{"compound": "orthorhombic intermetallic Y3Zn4Ga4", "space_group": "No. 71", "method": "DFT (r2SCAN)", "mean Bader basin volume (Y) [Å³]": 16.7, "mean Bader basin volume (Zn) [Å³]": 18.7, "mean Bader basin volume (Ga) [Å³]": 21.9}
{"compound": "tetragonal calcium nickel platinum germanide (Ca2NiPt4Ge3)", "space_group": "No. 115", "method": "DFT (r2SCAN)", "states at Fermi level with spin-orbit coupling [per eV per atom]": 0.61}